At the r²SCAN level, Ba₂AsO₃N [Pnma] shows a calculated density of 5.63 g/cm3, a formation energy with respect to competing phases of 29 meV/atom and an E_coh of 4.94 eV/atom.
According to r²SCAN, Au₅In [R32] has a calculated density of 16.85 g/cm3, a formation energy with respect to competing phases of 0 meV/atom, an E_coh of 3.35 eV/atom and a D(EF) of 0.29 per eV per atom.
At the r²SCAN level, MgHf₃Pt₂ [Pmc2₁] shows a calculated density of 13.17 g/cm3, a formation energy with respect to competing phases of 28 meV/atom, an E_coh of 6.18 eV/atom and a D(EF) of 0.59 per eV per atom.
According to r²SCAN+rVV10, BaLa₃Te₄ [R3̄m] has a calculated density of 6.20 g/cm3, a formation energy with respect to competing phases of 13 meV/atom, an E_coh of 5.01 eV/atom and a D(EF) of 0.58 per eV per atom.
According to r²SCAN+rVV10, LaAsO₃ [P2₁/c] has a calculated density of 5.71 g/cm3, a formation energy with respect to competing phases of 92 meV/atom and an E_coh of 5.80 eV/atom.
According to r²SCAN+rVV10, Ga₂AlAsSe₃ [Cm] has a calculated density of 4.71 g/cm3, a formation energy with respect to competing phases of 28 meV/atom and an E_coh of 3.70 eV/atom.
According to r²SCAN+rVV10, Sr₂YCu₃O₇ [Pmmm] has a calculated density of 5.89 g/cm3, a formation energy with respect to competing phases of 18 meV/atom, an E_coh of 5.26 eV/atom and a D(EF) of 0.18 per eV per atom.
At the HSE level, Hg4CdTeSe4 [I-4m2] shows a calculated density of 7.39 g/cm3 and a formation energy with respect to competing phases of 9 meV/atom.
At the r²SCAN level, CdAlAsSe [R3m] shows a calculated density of 4.79 g/cm3, a formation energy with respect to competing phases of 15 meV/atom and an E_coh of 3.20 eV/atom.
According to r²SCAN+rVV10, NaCu₅Br₁₂ [P1̄] has a calculated density of 4.66 g/cm3, a formation energy with respect to competing phases of 37 meV/atom and an E_coh of 2.70 eV/atom.
According to r²SCAN, Fe₃Co₄Ge [P4/mmm] has a calculated density of 8.56 g/cm3, a formation energy with respect to competing phases of 5 meV/atom, an E_coh of 4.79 eV/atom and a D(EF) of 0.24 per eV per atom.
At the r²SCAN+rVV10 level, magnesium tetraboride [Pnma] shows a calculated density of 2.54 g/cm3, a formation energy with respect to competing phases of -1 meV/atom and an E_coh of 5.56 eV/atom. In experiments on it, the density is 2.495 g/cm³ (pycnometry).
According to r²SCAN, BaGeSi [P213] has a calculated density of 4.94 g/cm3, a formation energy with respect to competing phases of 46 meV/atom and an E_coh of 4.03 eV/atom.
According to r²SCAN, NaPO₂NH [R3̄] has a calculated density of 2.49 g/cm3, a formation energy with respect to competing phases of 1 meV/atom and an E_coh of 4.51 eV/atom.
According to r²SCAN, Mn₂₄Fe₅ [Fmm2] has a calculated density of 6.69 g/cm3, a formation energy with respect to competing phases of 120 meV/atom, an E_coh of 3.36 eV/atom and a D(EF) of 0.82 per eV per atom.
At the r²SCAN level, ZrTiMo [P4/nmm] shows a calculated density of 7.04 g/cm3, a formation energy with respect to competing phases of 102 meV/atom, an E_coh of 5.32 eV/atom and a D(EF) of 1.17 per eV per atom.
At the r²SCAN+U level, Na₂CoGeO₄ [Pc] shows a calculated density of 3.75 g/cm3 and a formation energy with respect to competing phases of -14 meV/atom.
According to r²SCAN, LaZr₄N₅ [I4/m] has a calculated density of 7.22 g/cm3, a formation energy with respect to competing phases of 138 meV/atom, an E_coh of 6.80 eV/atom and a D(EF) of 0.34 per eV per atom.
At the r²SCAN level, Lu2CoRu3 [R-3m] shows a calculated density of 11.98 g/cm3, a formation energy with respect to competing phases of 16 meV/atom, an E_coh of 5.72 eV/atom and a D(EF) of 0.65 per eV per atom.
According to r²SCAN, SrCa3Si4 [Pmm2] has a calculated density of 2.69 g/cm3, a formation energy with respect to competing phases of 10 meV/atom, an E_coh of 3.92 eV/atom and a D(EF) of 0.35 per eV per atom.
According to r²SCAN+rVV10, strontium tellurate [Pbcn] has a calculated density of 5.07 g/cm3, a formation energy with respect to competing phases of -90 meV/atom and an E_coh of 4.66 eV/atom.
According to r²SCAN, MoNi₉Zn₂ [P4/mmm] has a calculated density of 9.35 g/cm3, a formation energy with respect to competing phases of 5 meV/atom, an E_coh of 4.31 eV/atom and a D(EF) of 0.50 per eV per atom.
At the r²SCAN level, pyrochlore samarium zirconate shows a calculated density of 6.59 g/cm3 and a formation energy with respect to competing phases of -2 meV/atom. Measurements on it find a density of 6490 kg/m³.
At the r²SCAN level, Pt₁₅IrSe₁₆ [Fmmm] shows a calculated density of 10.52 g/cm3 and an E_coh of 4.49 eV/atom.